TiZnCu2Se4 [I-42m] was studied in SevenNet-0 (machine-learned potential), where its K_0 equals 56 GPa. Within DFT (r2SCAN), Ag2GeS2Te [Imm2] is found to have a m_e* of 0.10 m₀.